Computed values

reconstructed OH-terminated amorphous Al$_{2}$O$_{3}$, recoil ejection of OH from the surface, OH launched as a whole with 7.591 eV along the outward normal, its O having 1 bond to surface Al and lying 0.41 Å below the outermost atom, 1.11 nm² surface cell, T = 0 K, single trajectory by r2SCAN molecular dynamics (remark: a learned potential made the glass) => height gain of the OH after 5.96 fs 0.54 Å, height gain of the OH after 12.73 fs 1.06 Å, height gain of the OH after 20.79 fs 1.57 Å, height gain of the OH after 29.79 fs 2.02 Å, height gain of the OH after 43.29 fs 2.55 Å, height gain of the OH after 58.29 fs 3.02 Å